Calculated properties

When the aqueous conversion of [CoF5(H2O)]²⁻ (octahedral, singlet) to [CoF5(H2O)]²⁻ (octahedral, quintet) is calculated with ωB97M-V/SMD//B3LYP-D4 with no outer waters (remark: not checked against measurements; a species may have a lower form), the change in standard Gibbs free energy at 25 °C is -11.5 kJ/mol.
We ran r2SCAN + Boltzmann transport with a constant mean free path on Pt2Li in No. 227 (r2SCAN-relaxed structure) (remark: this method missed its lab check) and found that its apparent carrier concentration from the magnitude of the mean Hall coefficient at 295 K is 3.68 ×10²² cm⁻³ and its Hall mobility per nm of mean free path at 295 K is 1.35 cm2/V·s.